Calculated properties

formula	system	functional	remark	result
amorphous Fe68P19B13	-	DFT-r2SCAN	a learned potential made the glass	harmonic phonon specific heat at 500 K 0.520 J g⁻¹ K⁻¹; harmonic phonon specific heat at 600 K 0.529 J g⁻¹ K⁻¹
Si$_{0.3333}$O$_{0.6667}$ glass	point defect F$_\text{i}$, mean over sites, Fermi level at the valence band's top, against F2 molecules	DFT-HSE06	this method failed its lab check; a learned potential made the glass; HSE06 spreads holes too much in silica; the carrier often lies away from the defect	defect formation energy (q = 0) -0.29 eV
As$_{0.3}$Te$_{0.2}$Se$_{0.5}$ glass	-	r2SCAN+rVV10	a learned potential made the glass	mean Z*_As 1.88 e; mean Z*_Se -1.31 e; mean Z*_Te 0.40 e
Hf$_{0.82}$Sc$_{0.12}$Si$_{0.06}$O$_x$N$_y$ glass (N/(N+O) = 0.3)	-	r2SCAN+rVV10	a learned potential made the glass; this method failed its lab check; its conductivities tend to be low	κ$_{AF}$ at 600 K 0.940 W/(m K)
Ge$_6$Se$_{57}$Te$_{37}$ glass	-	r2SCAN+rVV10	a learned potential made the glass	harmonic phonon specific heat at 100 K 0.199 J g⁻¹ K⁻¹; harmonic phonon specific heat at 150 K 0.226 J g⁻¹ K⁻¹; harmonic phonon specific heat at 200 K 0.239 J g⁻¹ K⁻¹; harmonic phonon specific heat at 250 K 0.245 J g⁻¹ K⁻¹; harmonic phonon specific heat at 300 K 0.249 J g⁻¹ K⁻¹; harmonic phonon specific heat at 400 K 0.253 J g⁻¹ K⁻¹
Sb$_{33}$Si$_{32}$Te$_{35}$ glass	-	r2SCAN with HSE06's shift	a learned potential made the glass	n (λ = 1550 nm) 4.442
(CaO)$_{0.581}$(Al$_2$O$_3$)$_{0.271}$(SiO$_2$)$_{0.079}$(MgO)$_{0.069}$ glass	-	r2SCAN+rVV10	a learned potential made the glass	high-frequency dielectric constant 2.86; static dielectric constant κ 10.7
Ge$_{36}$Si$_{27}$Te$_{37}$ glass	-	r2SCAN with HSE06's shift	a learned potential made the glass; this method failed a lab check: Tauc gap, between like materials	calculated band gap energy by the Tauc method 0.616 eV
Si$_{0.89}$P$_{0.11}$O$_{2.055}$ glass	-	r2SCAN+rVV10	a learned potential made the glass; this method failed its lab check; its conductivities tend to be low	κ$_{AF}$ at 100 K 0.457 W/(m K); κ$_{AF}$ at 150 K 0.637 W/(m K); κ$_{AF}$ at 200 K 0.764 W/(m K); κ$_{AF}$ at 250 K 0.856 W/(m K); κ$_{AF}$ at 400 K 1.02 W/(m K); κ$_{AF}$ at 500 K 1.09 W/(m K)
amorphous Al2O3	interstitial Ag, mean over sites	DFT-HSE06	this method failed its lab check; a learned potential made the glass	(2+/+) defect level above the top of the valence band 0.43 eV; (2+/+) defect level below the bottom of the conduction band 5.03 eV; (+/0) defect level above the top of the valence band 4.42 eV; (+/0) defect level below the bottom of the conduction band 1.05 eV; (0/-) defect level above the top of the valence band 4.14 eV; (0/-) defect level below the bottom of the conduction band 1.33 eV
amorphous Nb69Ta18Ti13 oxide	-	r2SCAN+rVV10	a learned potential made the glass; the cells have voids	harmonic phonon specific heat at 500 K 0.531 J g⁻¹ K⁻¹; harmonic phonon specific heat at 600 K 0.550 J g⁻¹ K⁻¹
Al$_{0.58}$Hf$_{0.27}$Si$_{0.15}$O$_x$N$_y$ glass (N/(N+O) = 0.5)	-	r2SCAN+rVV10	a learned potential made the glass	high-frequency dielectric constant 4.18; static dielectric constant κ 13.6